* (11-20) trigonal ordered Sc0.25Al0.75N surface [P3m1, No. 156], 4.8 Å film: DFT-PBEsol ionization potential (IP) 4.82 eV
* (11-20) rhombohedral CdZnSSe surface [R3m, No. 160], 10.0 Å film: DFT-PBEsol ionization potential (IP) 5.71 eV
* (010) orthorhombic AlNbO4 surface [Pnc2, No. 30], 11.5 Å film: DFT-PBE ionization potential (IP) 7.23 eV
* (001) cubic TlCl surface [Fm-3m, No. 225], 6.5 Å film: PBE0@PBE ionization potential (IP) 6.72 eV
* ScInN2 [P4/mmm], (110) surface, 11.3 Å film: hybrid DFT (HSE06) ionization potential (IP) 4.12 eV
* beta-InSe [P63/mmc, No. 194], nanosheet, 1 layer: HSE06@PBE ionization potential (IP) 6.43 eV
* CdZn3S4, (11-20) film, about 8 Å thick (on the ordered crystal's own axes), with O for the outermost S: PBE+D3 ionization potential (IP) 5.97 eV
* HgS, film, in (110) orientation,, about 10 Å thick, with Te for the outermost S: DFT (LDA) ionization potential (IP) 4.82 eV
* (11-20) rhombohedral LiGaAsI surface [R3m, No. 160], 6.2 Å film: PBE+D3 ionization potential (IP) 5.02 eV
* (10-11) ilmenite CdTiO3 surface [R-3, No. 148], 13.0 Å film: revPBE ionization potential (IP) 5.75 eV
* (010) monoclinic ZrO2 surface [P21/c, No. 14], 10.5 Å film: HSE06@PBE ionization potential (IP) 4.84 eV
* HgTe, (110) film, about 7 Å thick: DFT-PBE ionization potential (IP) 4.95 eV